First-principles data

Crystal & Symmetry & System & Method & Result \\
\hline
ordered Cd$_{0.5}$Hg$_{0.5}$Te & I$\bar{4}$2d & (110) surface plane, 13.8-Å-thick slab & Stillinger-Weber (force field) & surface energy per unit area 0.5 J/m2 \\
Ba2YB2O6Cl & P21/m & - & RS-DDH & theoretical widest band gap in the vicinity of the Fermi level 7.127 eV; theoretical E$_{LUMO}$ − E$_{HOMO}$ 7.127 eV \\